First-principles data

## reaction in water of the OH⁻ anion with the silicon nitride model compound Si(NH2)F2-N(SiH3)2 to break the Si–N bond, with 3 extra explicit water molecules and 1 M etchant, via an associative route
r²SCAN-D4/SMD//B3LYP-D4 results
remark: this method missed its lab check; the change with temperature is unreliable; ωB97M-V's Si-N barriers are far below those from measured etch rates
log10 of the Eyring rate constant per bond (s⁻¹) at 80 °C and 1 M etchant: 4.4

## rock-salt MgO, defect pair of an In-on-Mg substitution and a vacancy on the Mg sublattice, at the energy minimum of the migration path
HSE results
remark: a rival form or path lies close; not checked against measurements
lowest diagonal component of the elastic dipole tensor in its principal axes, for charge state -1 and a Fermi level at the valence band edge (positive if it swells the crystal): 7.5 eV
intermediate principal value of the elastic dipole tensor (positive = expansive) for charge state -1, Fermi level at the VBM: 9.5 eV
maximum principal elastic dipole, charge -1, E_F − E_VBM = 0 (positive for expansion): 9.5 eV

## dissociation of adsorbed CH3NHC into adsorbed CH3NC and H on Ni(111)
harmonic transition-state theory on r²SCAN+rVV10//rev-vdW-DF2 results
remark: the same calculation in rev-vdW-DF2 missed its lab check on barriers
log10 of the rate constant of the forward reaction in s⁻¹ at 200 °C: 1.0
log10 of the rate constant of the forward reaction in s⁻¹ at 300 °C: 3.0
log10 of the rate constant of the forward reaction in s⁻¹ at 400 °C: 4.4
common logarithm of the rate constant of the back reaction in s⁻¹ per site, at 300 °C and unit coverages: 1.6

## amorphous HfO2 with 6.7 OH per nm², reaction InMe3 → InMe2* + Me* (InMe3 = trimethylindium), 1.19 nm² cell, gas at 10 Pa
transition-state theory on ωB97M-V//r²SCAN+rVV10 results
remark: r2SCAN+rVV10 missed its lab check on sticking probabilities; one patch of a glass that a learned potential made; the saddle may be that of another motion; with estimated vibrations
log10 of the surface reaction rate constant relative to the adsorbed state, k in s⁻¹, T = 250 °C: 9.3

## TaCp(CO) adsorbed on N-terminated ε-TaN(10-11)
optB88-vdW//rev-vdW-DF2 results
remark: the same calculation in rev-vdW-DF2 missed its lab check
formation energy referenced to solid Ta and gas-phase CH4, H2O and H2: 3.50 eV

## gaseous Ir(Me-amd)2, name: bis(N,N'-dimethylacetamidinato)iridium
ωB97X-D3(BJ) results
shortest center-to-ligand Ir-N distance: 2.035 Å
center-to-ligand d_max(Ir–N): 2.041 Å
smallest ∠(N–Ir–N): 63 deg
largest N–Ir–N bond angle: 180 deg

## amorphous HfO2 film with TiN(001) top and bottom electrodes and 5.2 × 10¹⁴ cm⁻² of extra oxygen, O atom (bonded to 4 Hf at 2.03 to 2.54 Å; 0.2 Å from the defect's centre; 4.2 Å into the amorphous HfO2 from the electrode's outer plane) at an O vacancy (4.2 Å into the amorphous HfO2 from the electrode's outer plane) in a stack
PBEsol ΔSCF on r²SCAN geometries results
remark: atoms' shifts narrowly missed their lab check; one small model of the interface; the stack has a lower, rebuilt form; includes a wider rearrangement of the stack; atoms move off their sites; the defect has rebonded away from its first site
ΔBE (O 1s, same atom, with defect minus without): 0.30 eV
O 1s initial-state shift referenced to the same atom without the defect: 0.19 eV
O 1s chemical shift due to final-state effects, relative to the same atom in the defect-free system: 0.11 eV

## the aqueous cleavage of the Si-C bond of Si(OH)2F-CH2SiH3 (a cluster model of SiC or SiCO) by acid hydrolysis with H3O⁺, 3 further explicit waters, etchant at 1 mol/L, direct path with no adduct
ωB97M-V/C-PCM//B3LYP-D4 results
remark: this method missed its lab check; probably too high, as the hydronium must stay beside the bond
Gibbs free energy of activation ΔG‡ at 25 °C for the greatest climb from the reactants or any previously reached minimum: 169.7 kJ mol⁻¹
log10 of the Eyring rate constant per bond (s⁻¹) at 25 °C and 1 M etchant: -16.9

## polar o-Hf0.5Zr0.5O2 with 6.25% of the cations replaced by La and 1.56% of the O sites left vacant as compensation, (001) thin film, in-plane biaxial strain +2%, one Hf15Zr15La2O63 quasirandom supercell, homogeneous ferroelectric switching with the path passing through the tetragonal polymorph
GGA-PBEsol results
remark: not checked against measurements; the tetragonal structure is no minimum here, so the path may pass by others
polarisation switching barrier: 53.2 meV per formula unit
ΔE(reversed − initial), same dopant site occupancy: 33.4 meV per formula unit
half the switched polarization along c: 40.4 μC/cm²

## Pb2ZrTiO6 [R3m], Mo on Zr's site
HSE results
remark: the carriers may be the host's own; a charge may not be stable; a further charge may be stable
lowest stable charge state q: -3 e

## the gas-phase dissociative electron attachment e⁻ + SbH2Br → SbH2⁻ + Br
r²SCAN-D4//ωB97X-D3(BJ) results
remark: not checked against measurements
0 K thermochemical threshold energy: 1.43 eV

## the reaction cyclo[CH2CH2CHCHCH]* → CpH* + H* on Si-terminated tetragonal MoSi2(112)
rev-vdW-DF2 results
remark: this method missed its lab check; the surface itself rearranges
E_a from the adsorbed reactant: 0.98 eV

## clean Cu(111) surface, reaction [C5H7O2]* + Hf(OtBu)4 → OtBu* + [C5H7O2]Hf(OtBu)3* (Hf(OtBu)4 = tetrakis(tert-butoxo)hafnium) at a full inhibitor layer of acetylacetone (enol) (bound by Hacac → C5H7O2* + ½ H2; 2.7 per nm²), cell footprint 1.48 nm², gas pressure set to 10 Pa
transition-state theory on r²SCAN+rVV10 results
remark: not checked against measurements; a product has no bond to the surface, and might desorb; from a constrained structure, not a true saddle; with estimated vibrations
common logarithm of the net per-site reaction rate in s⁻¹ at 150 °C, competition from other reactions ignored: -12.8
common logarithm of the net per-site reaction rate in s⁻¹ at 250 °C, competition from other reactions ignored: -11.2
common logarithm of the net per-site reaction rate in s⁻¹ at 350 °C, competition from other reactions ignored: -10.1

## gas-phase dissociative electron attachment e⁻ + NEt3 → CH3CH2N(CH2)CH2CH3 + CH3⁻, parent molecule: triethylamine
r²SCAN-D4//ωB97X-D3(BJ) results
remark: not checked against measurements
0 K thermochemical threshold energy: 3.13 eV

## CH2CHC adsorbed on Si-terminated TaSi2(10-12)
rev-vdW-DF2 results
remark: this method missed its lab check; the surface itself rearranges
formation energy (reference species: CH4(g), H2(g)): 2.57 eV

## gas-phase ion-pair formation e⁻ + SiH2MeCl → SiHMeCl⁺ + H⁻ + e⁻
CCSD(T)//ωB97X-D3(BJ) results
remark: not checked against measurements
0 K thermochemical threshold energy: 10.46 eV

## the gas-phase dissociative electron attachment e⁻ + CoCl2(OH) → CoCl(OH) + Cl⁻
B2GP-PLYP-D3(BJ)//ωB97X-D3(BJ) results
remark: not checked against measurements
0 K thermochemical threshold energy: -1.69 eV

## F-covered W(110) at a coverage of 7.1 F atoms/nm², starting from the clean surface, reaction 1/2 F2(g) → F(surface), surface area of 0.85 nm² per cell
r²SCAN+rVV10 results
remark: this method missed its lab check
cumulative average reaction energy up to this coverage, starting from zero: -4.22 eV
mean energy change of the reaction on going from 4.7 nm⁻² to this coverage: -4.28 eV

## amorphous In-Ga-Zn oxide (In:Ga:Zn = 1:2:1), O atom (bonded to 1 In and 2 Zn at 1.89 to 1.98 Å), defect-free, quenched sample 2
r²SCAN results
remark: such values missed their lab check; a learned potential made the glass
¹⁷O quadrupole coupling C_Q (eQV_zz/h): 5.34 MHz
EFG asymmetry parameter η: 0.83

## amorphous In-Ga-O with In:Ga = 3:1, O atom (bonded to 4 In; 2.20 Å from the defect) at interstitial H (charge -1; as H on metal; nearest metals In at 1.8 Å, In at 2.2 Å, In at 2.5 Å, In at 3.0 Å and In at 3.1 Å)
r²SCAN results
remark: such values missed their lab check; a learned potential made the glass; usually not the lowest form at this charge
¹⁷O quadrupole coupling C_Q (eQV_zz/h): -2.10 MHz
EFG asymmetry parameter η: 0.69

## amorphous In-Ga oxide (In:Ga = 1:1), Ga atom (neighbours O at 1.85, 1.89, 1.89 and 2.02 Å; H at 1.76 Å; nearest metal In at 2.91 Å; 1.76 Å from the defect) at interstitial H (charge -1; as H on metal; nearest metals Ga at 1.8 Å, In at 2.0 Å, In at 2.7 Å, In at 3.1 Å and In at 3.4 Å)
HSE06 on r²SCAN geometries results
remark: such values missed their lab check; a learned potential made the glass; usually not the lowest form at this charge; includes a lasting rearrangement of the glass
⁷¹Ga quadrupole coupling C_Q (eQV_zz/h): -19.8 MHz
EFG asymmetry parameter η: 0.29

## Cu3Pt [Pm-3m], superlattice intrinsic stacking fault on (111), with a shift of 1/3[-1-12]
PBEsol on r²SCAN geometries results
remark: the same calculation in r2SCAN missed its lab check
fault energy per unit area: 37.0 mJ/m²

## the aqueous oxidation of the Si-Si bond of Si(SiH3)2(OH)-SiH3 (a cluster model of silicon) by HO2⁻, 1 further explicit water, etchant at 1 mol/L, multistep oxidation
ωB97M-V/SMD//B3LYP-D4 results
remark: this method missed its lab check; with so few waters the separated reactants lie too high, so the etchant seems too reactive
ΔE‡_elec(gas) contribution to ΔG‡ (25 °C): 18.4 kJ mol⁻¹
implicit solvation term in ΔG‡ (25 °C): 7.5 kJ mol⁻¹
ZPE part of the Gibbs barrier (25 °C): -3.5 kJ mol⁻¹
thermal enthalpy contribution to the Gibbs free energy of activation at 25 °C: -0.9 kJ mol⁻¹
−TΔS‡ at 25 °C: 2.3 kJ mol⁻¹

## zinc-blende BP [F-43m], La on B's site
r²SCAN with HSE06 band edges results
most positive stable charge state: 1 e
lowest stable charge state q: 0.00 e

## gas-phase dipolar dissociation e⁻ + Rh(CO)3(NO) → Rh(CO)2(NO)⁻ + CO⁺ + e⁻
B2GP-PLYP-D3(BJ)//ωB97X-D3(BJ) results
remark: not checked against measurements; the double hybrid and the other functionals disagree; spin-contaminated
0 K thermochemical threshold energy: 14.06 eV

## gaseous MoMeF4, name: tetrafluoro(methyl)molybdenum
ωB97M-V//ωB97X-D3(BJ) results
remark: not checked against measurements
vertical ionization potential: 9.76 eV
vertical EA: 1.95 eV
adiabatic EA: 2.83 eV
anion vertical detachment energy: 3.49 eV

## unsupported 2-cation-layer (111) slab cleaved from ferroelectric o-ZrO2 (Pca21), spontaneous polarization along c, positive termination gains 1 F⁻ and negative termination has 1 O swapped for F, both per 46 Å²
r²SCAN+rVV10 results
remark: not checked against measurements
polar displacement in the middle of the film as a fraction of the bulk value, along the bulk displacement direction: 85 %
magnitude of the cation off-centring relative to the anions, parallel to the surface, at the centre of the film: 0.185 Å
polar shift of the cation sublattice against the anion sublattice at the slab center, toward the positive face: 0.170 Å

## zinc-blende ZnSe [F-43m], C on Zn's site, in the growth that favours it most, with chemical potentials relative to the elements of 0 eV for C and -1.7 eV for Zn
r²SCAN with HSE06 band edges results
remark: an unsure finite-size correction; not checked against measurements
E_f(q = -3, E_F = E_VBM): 11.65 eV

## antipolar orthorhombic Pbca ZrO2 with a tin cation fraction of 12.5%, zero external stress, random alloy modelled by one Zr28Sn4O64 SQS
r²SCAN results
remark: not checked against measurements
total energy relative to the ferroelectric orthorhombic phase (Pca21): -3.2 meV per formula unit

## wurtzite GaN [P63mc], Ta-on-Ga substitution, charge state +2, free-carrier scattering neglected, directionally averaged
r²SCAN + T-matrix and Boltzmann transport results
remark: this method missed its lab check on dopants that give free carriers; the defect's scattering is probably a little low
lattice contribution to the thermal conductivity at 300 K with 1 × 10¹⁷ defects per cm³: 240 W/m·K
lattice thermal conductivity at 300 K for a defect concentration of 1 × 10¹⁸ cm⁻³: 235 W/m·K
lattice heat conductivity for 1 × 10¹⁹ defects per cubic centimeter at 300 K: 198 W/m·K
k_ph (300 K, defect conc. 1e20 cm⁻³): 101 W/m·K
300 K lattice thermal conductivity at a defect density of 1E21 cm-3: 33.7 W/m·K

## silanol-terminated alpha-quartz SiO2 (0001) surface, 9.7 OH nm⁻², all geminal, etch step (*O)2SiF2 + HF(g) + H2O(g) → (*O)SiF3 + *OH + H2O(g) (HF breaking the Si-O back bond, with H2O as the proton's relay), surface area of 1.44 nm² per cell
ωB97M-V//r²SCAN+rVV10 results
remark: r2SCAN+rVV10 missed its lab check on barriers; a higher saddle may lie on the way; a lower path may exist; the saddle covers only a later part of the step
intrinsic activation energy (relative to the adsorbed reactant): 1.19 eV
transition-state energy relative to the separated reactants: -0.02 eV

## β-Si3N4(0001) with 6.0 OH/nm² and 6.0 NH/nm², full inhibitor layer of trimethoxy(propyl)silane (bound by Si(nPr)(OMe)3 + H* → SiC5H13O2* + CH4O), 2.0 molecules per nm² in a 1.50 nm² surface cell
r²SCAN+rVV10 results
remark: one edge is a state of the slab's back; the slab has a lower form; this layer may not form
top of the occupied states of the slab on the absolute (vacuum) energy scale: -5.28 eV
lowest unoccupied state of the slab, referenced to vacuum: -0.60 eV